Simulation summary

## hexagonal Sc$_{3}$Ti$_{2}$Ta$_{2}$AlB$_{8}$C$_{2}$ (space group P$\bar{6}$m2)
r2SCAN+rVV10 results
net spin moment: 0.00 Bohr magnetons per atom